Simulation summary

Task: estimate the HSE06+D3(BJ) result for InSe3 (P1).
Answer: calculated largest eigenvalue gap in the neighborhood of the Fermi level 1.441 eV and calculated energy gap between occupied and unoccupied states 1.441 eV